DFT results

AuPdRh2Sc4 in R-3m
functional: DFT-r2SCAN
ρλ product along the least favorable axis: 9.67 ×10⁻¹⁶ Ω m²

RhHfY in Imma
functional: DFT-r2SCAN
ρλ product along the least favorable axis: 17.2 ×10⁻¹⁶ Ω m²

Zn2Ag4Ca in I4/mmm
functional: DFT-r2SCAN
ρλ product along the least favorable axis: 13.2 ×10⁻¹⁶ Ω m²

IrCa6Sb2 in P-62m
functional: r²SCAN+rVV10
ρλ product along the least favorable axis: 105 ×10⁻¹⁶ Ω m²